Computed values

## monoclinic Pt5La3 (space group C2/m)
r2SCAN results
⟨V_Bader⟩(La): 20.8 Å3
⟨V_Bader⟩(Pt): 23.9 Å3

## CsRbCaH4 (space group I4mm)
r2SCAN results
⟨V_Bader⟩(Cs): 39.8 Å3
⟨V_Bader⟩(Rb): 31.2 Å3
⟨V_Bader⟩(Ca): 14.4 Å3
⟨V_Bader⟩(H): 17.4 Å3

## tetragonal In5AuLa (space group P4/mmm)
r2SCAN results
⟨V_Bader⟩(La): 23.3 Å3
⟨V_Bader⟩(Au): 26.0 Å3
⟨V_Bader⟩(In): 26.0 Å3

## orthorhombic InYbCsTe3 (space group Cmcm)
r²SCAN+rVV10 results
⟨V_Bader⟩(Cs): 40.2 Å3
⟨V_Bader⟩(Yb): 17.9 Å3
⟨V_Bader⟩(In): 23.2 Å3
⟨V_Bader⟩(Te): 49.4 Å3

## cubic Cu4PdLa (space group F-43m)
r2SCAN results
⟨V_Bader⟩(La): 18.8 Å3
⟨V_Bader⟩(Pd): 19.7 Å3
⟨V_Bader⟩(Cu): 13.4 Å3

## monoclinic AgTl3F6 (space group C2/m)
r2SCAN results
⟨V_Bader⟩(Tl): 24.0 Å3
⟨V_Bader⟩(Ag): 18.4 Å3
⟨V_Bader⟩(F): 14.6 Å3

## orthorhombic TcK2OCl5 (space group Pnma)
r²SCAN+rVV10 results
⟨V_Bader⟩(K): 20.4 Å3
⟨V_Bader⟩(Tc): 11.7 Å3
⟨V_Bader⟩(O): 16.1 Å3
⟨V_Bader⟩(Cl): 28.8 Å3

## ThI2Cl2 (space group C2/m)
r²SCAN+rVV10 results
⟨V_Bader⟩(Th): 21.0 Å3
⟨V_Bader⟩(I): 52.1 Å3
⟨V_Bader⟩(Cl): 30.6 Å3